Computed values

With DFT-PBEsol, we obtain for chromium(III) telluride (Cr2Te3) (R-3, #148) (under biaxial strain of +1% in the (11-20) plane) a relative change in the (11-20) interplanar spacing of -0.707 %.

With DFT-PBE, we obtain for Pt2Cu3 (R-3m, #166) (under biaxial strain of -1% in the (11-20) plane) (remark: doubtful) a relative change in the (11-20) interplanar spacing of 0.828 %.

With DFT-PBE, we obtain for chromium nitride (CrN) (P-6m2, #187) (under biaxial strain of +1.2% in the (11-20) plane) a relative change in the (11-20) interplanar spacing of -0.545 %.

With DFT-PBEsol, we obtain for HfTiMoN3 (P3m1, #156) (under biaxial strain of -4.5% in the (11-20) plane) a relative change in the (11-20) interplanar spacing of 7.081 %.

With DFT-PBE, we obtain for Ga2Al2Sb3As (R3m, #160) (under biaxial strain of -0.5% in the (11-20) plane) a relative change in the (11-20) interplanar spacing of 0.297 %.

Calculations on GaAlPAs (R3m) (-0.5% biaxial strain in the (11-20) plane) with DFT-PBEsol yield a relative change in the (11-20) interplanar spacing of 0.302 %.

Calculations on 6H-SiC (P63mc) (+1.2% biaxial strain in the (11-20) plane) with DFT-PBEsol yield a relative change in the (11-20) interplanar spacing of -0.387 %.

Calculations on CdSnO3 (R32) (-3% biaxial strain in the (11-20) plane) with DFT-PBE yield a relative change in the (11-20) interplanar spacing of 2.987 %.

With DFT-PBEsol, we obtain for hcp Ru (P63/mmc) (-3.6% biaxial strain in the (11-20) plane) a relative change in the (11-20) interplanar spacing of 2.852 %.

Calculations on In2BSb3 (P-3m1, #164) (under biaxial strain of +1% in the (11-20) plane) with DFT (r2SCAN) yield a relative change in the (11-20) interplanar spacing of -0.664 %.

With DFT-PBE, we obtain for Li16Nb2N8O (R-3, #148) (under biaxial strain of -1.5% in the (11-20) plane) a relative change in the (11-20) interplanar spacing of 0.935 %.

Calculations on WCr3N4 (P-6m2) (-0.8% biaxial strain in the (11-20) plane) with DFT-PBE (remark: doubtful) yield a relative change in the (11-20) interplanar spacing of 0.485 %.

Calculations on TiSiC2 (P63mc) (+0.8% biaxial strain in the (11-20) plane) with DFT-PBE yield a relative change in the (11-20) interplanar spacing of -0.462 %.

With DFT-PBE, we obtain for CdMgSSe (P3m1) (+1.5% biaxial strain in the (11-20) plane) a relative change in the (11-20) interplanar spacing of -1.457 %.

With DFT (r2SCAN), we obtain for ScGaO3 (P63/mmc, #194) (under biaxial strain of +1.2% in the (11-20) plane) a relative change in the (11-20) interplanar spacing of -1.085 %.

With DFT-PBE, we obtain for Zn2Sc2O5 (P63/mmc, #194) (under biaxial strain of -2.25% in the (11-20) plane) a relative change in the (11-20) interplanar spacing of 2.314 %.

Calculations on Cd7ZnS8 (P3m1, #156) (under biaxial strain of +0.8% in the (11-20) plane) with DFT-PBEsol yield a relative change in the (11-20) interplanar spacing of -0.887 %.

With DFT-PBE, we obtain for wurtzite AlSb (P63mc) (+1.2% biaxial strain in the (11-20) plane) a relative change in the (11-20) interplanar spacing of -0.689 %.

With DFT-PBEsol, we obtain for Ti8C5 (R-3m) (+1% biaxial strain in the (11-20) plane) a relative change in the (11-20) interplanar spacing of -0.471 %.

Calculations on DyLaRu6C4 (P6/mmm) (+2.4% biaxial strain in the (11-20) plane) with DFT-PBE yield a relative change in the (11-20) interplanar spacing of -1.538 %.

With r2SCAN+rVV10, we obtain for Sc2Ge2Te5 (P-3m1, #164) (under biaxial strain of -0.5% in the (11-20) plane) a relative change in the (11-20) interplanar spacing of 0.228 %.

Calculations on HfW2MoN4 (P-3m1) (+1.2% biaxial strain in the (11-20) plane) with DFT (r2SCAN) yield a relative change in the (11-20) interplanar spacing of -0.850 %.

Calculations on VMoC (P3m1, #156) (under biaxial strain of +1% in the (11-20) plane) with DFT-PBE yield a relative change in the (11-20) interplanar spacing of -0.493 %.

With DFT-PBEsol, we obtain for CoCuAl3 (P3m1, #156) (under biaxial strain of +2% in the (11-20) plane) a relative change in the (11-20) interplanar spacing of -1.203 %.

With DFT-PBEsol, we obtain for MgCdZnO3 (P3m1) (-1% biaxial strain in the (11-20) plane) a relative change in the (11-20) interplanar spacing of 0.924 %.

With DFT-PBEsol, we obtain for CuPt-ordered In2AsSb (R3m, #160) (under biaxial strain of -0.8% in the (11-20) plane) a relative change in the (11-20) interplanar spacing of 0.616 %.

Calculations on AgCrSe2 (R3m) (-3% biaxial strain in the (11-20) plane) with DFT-PBE yield a relative change in the (11-20) interplanar spacing of 3.190 %.

With DFT-PBE, we obtain for CuInAl4S8 (R3m) (-0.5% biaxial strain in the (11-20) plane) a relative change in the (11-20) interplanar spacing of 0.363 %.

Calculations on Al2CS (P3m1) (-0.8% biaxial strain in the (11-20) plane) with DFT-PBEsol yield a relative change in the (11-20) interplanar spacing of 0.389 %.

With DFT-PBE, we obtain for Ba2PtAuAs2 (P-6m2, #187) (under biaxial strain of +0.75% in the (11-20) plane) a relative change in the (11-20) interplanar spacing of -0.587 %.

With DFT-PBEsol, we obtain for hafnium carbide (HfC) (R3m, #160) (under biaxial strain of +2.4% in the (11-20) plane) a relative change in the (11-20) interplanar spacing of -2.635 %.

Calculations on α-silicon nitride (under biaxial strain of +0.5% in the (11-20) plane) with DFT-PBEsol yield a relative change in the (11-20) interplanar spacing of -0.335 %.